First-principles data

At the DFT-HSE06 level, a neutral Y-site vacancy in hexagonal lanthanum yttrium oxide [P-6m2, no. 187] (30-atom cell, μi = μi(pure element)) (remark: doubtful: it includes the strain energy of another functional's geometry) shows an E_form of 14.06 eV.
At the DFT-HSE06 level, a neutral Se-on-As antisite in K3BiAs6Se12 [P-3] (44-atom cell, from the pure elements) (remark: doubtful: it includes the strain energy of another functional's geometry) shows an E_form of 1.69 eV.
At the DFT-r2SCAN level, a neutral Mg-on-Ga antisite defect (site 1 of 2) in rhombohedral MgGa2HfO6 [R3, no. 146] (40-atom cell, μi = μi(pure element)) shows an E_form of 0.39 eV.
At the DFT-PBEsol level, a neutral H interstitial defect in hexagonal Ba3As2P [P-62m, no. 189] (36-atom cell, μi = μi(pure element)) shows an E_form of 0.39 eV.
At the SevenNet-0 (machine-learned potential) level, a neutral O-site vacancy (next to 2 Zr) in trigonal Ba3Zr2TiO9 [P-3m1, no. 164] (30-atom cell, μi = μi(pure element)) shows an E_form of 5.82 eV.
According to DFT-PBEsol, a neutral Cu-site vacancy (site 2 of 2) in tetragonal WPd5Cu4 [P4/mmm, no. 123] (40-atom cell, μi = μi(pure element)) has an E_form of 1.47 eV.
At the DFT-HSE06 level, a neutral Ti-site vacancy in orthorhombic K2Ag2TiSe4 [C222, no. 21] (36-atom cell, μi = μi(pure element)) (remark: doubtful: it includes the strain energy of another functional's geometry) shows an E_form of 7.73 eV.
According to N12, a neutral Se-site vacancy (site 3 of 5) in monoclinic TaSn2SSe5 [Cm, no. 8] (27-atom cell, μi = μi(pure element)) (remark: doubtful: it includes the strain energy of another functional's geometry) has an E_form of 0.98 eV.